Computed values

compound  symmetry  case  theory  remark  result
gas-phase dissociative electron attachment e⁻ + c-C3F6O → C3F5O⁻ (SMILES FC(F)(F)[C]1OC1(F)F) + F  -  parent molecule: hexafluoropropylene oxide  CCSD(T)//ωB97X-D3(BJ)  not checked against measurements  thermodynamic energy threshold E_thr at 0 K 2.37 eV
HfI4 on clean Ir(111)  -  molecular adsorbate, areal density 0.98 nm⁻²  rev-vdW-DF2  partly dissociated, with a bond stretched by over 18%; at best metastable, as a reacted form is lower in r2SCAN+rVV10  min. d(Hf–Ir), adsorbate Hf to surface Ir 2.48 Å
m-hafnium(IV) oxide  -  carbon incorporated on the oxygen sublattice, 4-fold Hf-coordinated O site, mean distance 2.20 Å, total magnetic moment 1 μB for q = -1 and 0 μB for q = -2  HISS  one charge is never the lowest (negative U)  generalised configuration coordinate offset ΔQ between the -1 and -2 charge states 2.51 amu^½ Å; maximum displacement of any atom between the q = -1 and q = -2 geometries 0.10 Å
aluminium nitride  No. 186  hexagonal wurtzite, tensile loading parallel to [0001], cell otherwise free to deform  RPBE  not checked against measurements  critical engineering strain εc at peak tensile stress 15 %
amorphous In-Ga mixed oxide with a molar In-to-Ga ratio of 1:1  -  O atom (bonded to 2 In and 1 Ga; 3.35 Å from the defect) at interstitial H (charge -1; as a hydroxyl; nearest metals Ga at 2.4 Å, Ga at 2.4 Å, Ga at 2.6 Å, In at 2.9 Å and In at 3.1 Å)  HSE06 on r2SCAN geometries  such values missed their lab check; a learned potential made the glass; it may ionize in a larger cell; metals trap two of the electrons, and in HSE06 such forms are almost never as stable as charge +1; includes a lasting rearrangement of the glass  ¹⁷O C_Q 5.43 MHz
amorphous HfO2/amorphous InGa3Zn2O8 heterostructure  -  Ga atom (bonded to 3 O at 1.82 to 1.84 Å and 1 N at 1.86 Å; bonded to the added N; 6.8 Å into the amorphous InGa3Zn2O8 from the interface) at an O vacancy with added N (charge -1; 6.2 Å into the amorphous InGa3Zn2O8 from the interface) in a stack  HSE06 ΔSCF  atoms' shifts narrowly missed their lab check; one small model of the interface; includes a wider rearrangement of the stack  ΔBE (Ga 2p, same atom, with defect minus without) -0.88 eV
tantalum monophosphide  No. 109  unsupported Ø 0.6 nm nanowire with [100] axial orientation, made, wire stoichiometry Ta3P3, 6 atoms in the 1D unit cell  r2SCAN  not checked against measurements  E − E_bulk per atom at 0 K 1.236 eV/atom; surface excess energy based on nominal area at 0 K 1.89 J/m²
gas-phase reaction Ru(CO)4(PEt3) → Ru(CO)3(PEt3) + CO  -  -  PBE0-D3(BJ)  this method missed its lab check  bond dissociation enthalpy at 298 K 155.2 kJ/mol; entropy of reaction at 298 K and 1 bar 163 J/(mol K)
copper dialuminide  No. 140  vacancy-mediated migration of ruthenium, substituting for Al, as a complex with a vacant Al site  PBEsol on r2SCAN geometries  not checked against measurements; a lower resting form in this method isn't counted; an upper bound; activation energies built on it missed their lab check  migration barrier in all three dimensions 1.10 eV; highest transition-state energy among the impurity hops, referenced to the ground-state impurity–vacancy complex 1.00 eV
Br⁻ formation from gaseous MoBr(CO)2 by electron-induced ion-pair dissociation, leaving Mo(CO)2⁺  -  -  PBE0-D3(BJ)//ωB97X-D3(BJ)  not checked against measurements; a ground state's spin is unsure  thermodynamic energy threshold E_thr at 0 K 7.56 eV
amorphous phase of InGaZnO4 (270 K/ps quench)  -  O atom (of a hydroxyl; neighbours Ga at 1.91 Å (which has 4 O), In at 2.24 Å (5 O), Zn at 2.33 Å (5 O); H at 0.973 Å; 0.97 Å from the defect) at interstitial H (charge -1; as a hydroxyl; nearest metals Ga at 2.5 Å, Zn at 2.6 Å, Ga at 2.6 Å, In at 2.8 Å and Ga at 3.0 Å)  LAK ΔSCF on r2SCAN geometries  a learned potential made the glass; metals trap two of the electrons, and in HSE06 such forms are almost never as stable as charge +1; includes a lasting rearrangement of the glass; without the cell's charged background, about 0.2 eV higher per unit of positive charge  O 1s XPS binding energy shift vs. the mean over O atoms in the defect-free film 2.08 eV
orthorhombic antipolar ZrO2 (space group No. 61, Pbca) containing cerium on 37.5% of its cation sites  -  no applied stress, one SQS realization with cell contents Zr20Ce12O64  HSE06 on r2SCAN+rVV10 geometries  not checked against measurements; the antipolar phase is strongly distorted  calculated band-gap energy (counting any defect levels) 3.69 eV